DFT results

When HfSe2IBr [#5] is calculated with vdW-DF-cx (remark: doubtful: it includes the strain energy of another functional's geometry), the alloy formation enthalpy from the C2/m parent compounds HfSe2I2 and HfSe2Br2 is 10.35 meV/atom.